InP (F-43m) with F on 3.12% of the P sites (6.1×10²⁰ cm⁻³), periodic array of neutral dopants, at the undoped r2SCAN+rVV10 lattice, site symmetry mm2; r2SCAN (remark: not checked against measurements; another form is close in energy, and other methods may prefer it); mean nearest-neighbor distance of F: 2.649 Å; shortest nearest-neighbor distance of F: 2.201 Å; longest nearest-neighbor distance of F: 3.097 Å; displacement of F from the lattice site: 1.21 Å; mean nearest-neighbor distance of the replaced atom in the undoped host: 2.549 Å; mean linear lattice strain if the cell were freed: -0.237 %
intermediate in the aqueous cleavage of the Si-H bond of SiH2(SiH3)-H (a cluster model of silicon) by NH2O⁻, 3 further explicit waters, etchant at 1 mol/L, associative path; at this point: adduct; ωB97M-V/SMD//B3LYP-D4; Si-H Wiberg bond order (bond to the leaving group): 0.78; intrinsic atomic orbital charge on the central Si: 0.51 e; intrinsic atomic orbital charge on the leaving H: -0.28 e; Si-O Wiberg bond order (new bond): 0.33